CoLi2MgN2 [No. 160] by HSE06 (remark: not the ground state) => magnetic moment 0.5 μB/atom
Cu3Ir4Ni3Pt4 [No. 1] by PBEsol => calculated band gap 0.0 eV